DFT results

HSE06 gives Cd replacing vanadium (Cd<sub>V</sub>) in TaV<sub>2</sub> Laves phase (Fd-3m, cubic) (1 in 16) a mean density of states in a window of roughly ±0.4 eV centred on E<sub>F</sub> of 0.533 states/eV per atom.
r2SCAN+SOC gives Sc substituting for Ca in Ca2NbNi3As4 (C222) (1 in 6) (remark: doubtful: it includes the strain energy of another functional's geometry) a substitution energy E<sub>sub</sub> of 0.42 eV.
PBEsol predicts that LaPdSi (Fdd2) has a volume of 21.7 Å³ per atom.
LAK gives TiN a mean density of states in a window of roughly ±0.4 eV centred on E<sub>F</sub> of 0.412 states/eV per atom.